First-principles data

Within r²SCAN, an O atom (bonded to 1 In and 2 Zn; 2.99 Å from the defect) at an O vacancy (charge 0; the missing O was bonded to 2 In and 1 Zn; nearest metals In at 1.9 Å, Zn at 2.3 Å, Zn at 2.6 Å, In at 2.7 Å and Zn at 3.2 Å) in In-Ga-Zn oxide (amorphous, 2:1:2 metal atomic ratio) (remark: such values missed their lab check; a learned potential made the glass; it may ionize in a larger cell) is found to have a quadrupole coupling C_Q of ¹⁷O of 5.27 MHz and a field-gradient asymmetry η of 0.46.

An O atom (bonded to 4 Zn; 2.71 Å from the defect) at an O vacancy (charge 0; the missing O was bonded to 1 Ga and 3 Zn; nearest metals Ga at 1.6 Å, Zn at 1.7 Å, Zn at 2.6 Å, Zn at 2.8 Å and Ga at 3.2 Å) in a-GaZnO (Ga:Zn = 1:5) was studied in r²SCAN (remark: such values missed their lab check; a learned potential made the glass; the sign means little, as η is near 1), where its quadrupole coupling C_Q of ¹⁷O equals 3.00 MHz and its field-gradient asymmetry η equals 0.94.